Computed values

According to PET-OMat-S (machine-learned potential), La12CoAuIn4 (space group P-62m) has an arithmetic mean of the Voigt and Reuss shear moduli of 14.16 GPa, a polycrystalline Young's modulus (Hill) of 37.62 GPa, an elastic constant C11 of 57.80 GPa, an elastic constant C12 of 25.91 GPa, an elastic constant C13 of 30.14 GPa and an elastic constant C33 of 43.31 GPa.

According to MACE-MPA-0 (machine-learned potential), Cd₂Hg₂S₃Se (space group #25) has an arithmetic mean of the Voigt and Reuss shear moduli of 13.83 GPa, a polycrystalline Young's modulus (Hill) of 37.73 GPa, a polycrystalline Poisson's ratio ν (Hill average) of 0.364, an isotropic aggregate VP of 3.281 km/s, a transverse elastic wave velocity in the polycrystal of 1.516 km/s and a Debye temperature from elastic constants of 168.2 K.

At the PET-OMAD-S (machine-learned potential) level, Ta₇BaO₉ (space group #123) shows an arithmetic mean of the Voigt and Reuss shear moduli of 126.0 GPa, a polycrystalline Young's modulus (Hill) of 318.2 GPa, an elastic constant C11 of 472.2 GPa, an elastic constant C12 of 117.1 GPa, an elastic constant C13 of 122.8 GPa and an elastic constant C33 of 358.8 GPa.

According to MACE-MPA-0 (machine-learned potential), ZnPd₂Co (space group #99) has an arithmetic mean of the Voigt and Reuss shear moduli of 46.40 GPa, a polycrystalline Young's modulus (Hill) of 126.1 GPa, an elastic constant C11 of 200.5 GPa, an elastic constant C12 of 95.37 GPa, an elastic constant C13 of 147.7 GPa and an elastic constant C33 of 174.1 GPa.

At the PET-OMat-S (machine-learned potential) level, Ni₂MoCrTi₄ (space group #123) shows an arithmetic mean of the Voigt and Reuss shear moduli of 45.59 GPa, a polycrystalline Young's modulus (Hill) of 124.3 GPa, an elastic constant C11 of 227.0 GPa, an elastic constant C12 of 134.4 GPa, an elastic constant C13 of 100.2 GPa and an elastic constant C33 of 238.7 GPa.

According to MACE-MPA-0 (machine-learned potential), InCa₃NSb₂ (space group #71) has an arithmetic mean of the Voigt and Reuss shear moduli of 20.68 GPa, a polycrystalline Young's modulus (Hill) of 54.01 GPa, a polycrystalline Poisson's ratio ν (Hill average) of 0.306, an isotropic aggregate VP of 3.984 km/s, a transverse elastic wave velocity in the polycrystal of 2.107 km/s and a Debye temperature from elastic constants of 239.5 K.

According to PET-OMat-S (machine-learned potential), Ag4NiIn3 (space group P2/m) has an arithmetic mean of the Voigt and Reuss shear moduli of 15.94 GPa, a polycrystalline Young's modulus (Hill) of 44.57 GPa, a polycrystalline Poisson's ratio ν (Hill average) of 0.398, an isotropic aggregate VP of 3.222 km/s, a transverse elastic wave velocity in the polycrystal of 1.327 km/s and a Debye temperature from elastic constants of 167.2 K.

At the PET-MAD-S 1.6 (machine-learned potential) level, SnIn₂ZnN₄ (space group #6) shows an arithmetic mean of the Voigt and Reuss shear moduli of 58.87 GPa, a polycrystalline Young's modulus (Hill) of 154.7 GPa, a polycrystalline Poisson's ratio ν (Hill average) of 0.314, an isotropic aggregate VP of 5.699 km/s, a transverse elastic wave velocity in the polycrystal of 2.967 km/s and a Debye temperature from elastic constants of 404.6 K.

At the SevenNet-0 (machine-learned potential) level, CsGaCl3 (space group Pm-3m) (started as P1) shows an arithmetic mean of the Voigt and Reuss shear moduli of 13.72 GPa, a polycrystalline Young's modulus (Hill) of 35.20 GPa, an elastic constant C11 of 44.20 GPa, an elastic constant C12 of 18.42 GPa, an elastic constant C44 of 14.30 GPa and a ΔE relative to Pm-3m of 0.00 meV per atom.

At the DFT-PBEsol level, Co₃Nb₂Si Laves phase shows an arithmetic mean of the Voigt and Reuss shear moduli of 126.3 GPa, a polycrystalline Young's modulus (Hill) of 324.6 GPa, an elastic constant C11 of 455.5 GPa, an elastic constant C12 of 147.3 GPa, an elastic constant C13 of 154.5 GPa and an elastic constant C33 of 443.7 GPa.

According to SevenNet-0 (machine-learned potential), AlInCdSe₄ (space group #82) has an arithmetic mean of the Voigt and Reuss shear moduli of 13.52 GPa, a polycrystalline Young's modulus (Hill) of 34.19 GPa, an elastic constant C11 of 34.26 GPa, an elastic constant C12 of 15.78 GPa, an elastic constant C13 of 19.97 GPa and an elastic constant C33 of 39.68 GPa.

According to DFT (r2SCAN), Al₂CdTe₄ (space group #111) (in the unit cell of ZnAl₂Te₄) has an arithmetic mean of the Voigt and Reuss shear moduli of 19.13 GPa, a polycrystalline Young's modulus (Hill) of 50.28 GPa, an elastic constant C11 of 64.36 GPa, an elastic constant C12 of 44.04 GPa and an elastic constant C13 of 34.09 GPa.

At the MACE-MPA-0 (machine-learned potential) level, Ga₂IrSr₂ (space group #12) shows an arithmetic mean of the Voigt and Reuss shear moduli of 17.74 GPa, a polycrystalline Young's modulus (Hill) of 46.07 GPa, a polycrystalline Poisson's ratio ν (Hill average) of 0.298, an isotropic aggregate VP of 3.111 km/s, a transverse elastic wave velocity in the polycrystal of 1.668 km/s and a Debye temperature from elastic constants of 186.2 K.

At the MACE-MPA-0 (machine-learned potential) level, TaW3Ni2 (space group Cmmm) shows an arithmetic mean of the Voigt and Reuss shear moduli of 85.99 GPa, a polycrystalline Young's modulus (Hill) of 232.5 GPa, a polycrystalline Poisson's ratio ν (Hill average) of 0.352, an isotropic aggregate VP of 4.829 km/s, a transverse elastic wave velocity in the polycrystal of 2.308 km/s and a Debye temperature from elastic constants of 316.4 K.

At the PET-OMat-S (machine-learned potential) level, AgAu (space group #141) (initial symmetry I41/amd) shows an arithmetic mean of the Voigt and Reuss shear moduli of 23.53 GPa, a polycrystalline Young's modulus (Hill) of 65.94 GPa, an elastic constant C11 of 130.3 GPa, an elastic constant C12 of 100.0 GPa, an elastic constant C13 of 103.0 GPa and an elastic constant C33 of 130.1 GPa.

At the SevenNet-0 (machine-learned potential) level, Al₄PtRh₃ (space group #47) (remark: doubtful: it relaxed to a cell whose proportions differ from the given one's by over 8%) shows an arithmetic mean of the Voigt and Reuss shear moduli of 36.71 GPa, a polycrystalline Young's modulus (Hill) of 103.7 GPa, a polycrystalline Poisson's ratio ν (Hill average) of 0.413, an isotropic aggregate VP of 5.179 km/s, a transverse elastic wave velocity in the polycrystal of 1.997 km/s and a Debye temperature from elastic constants of 281.1 K.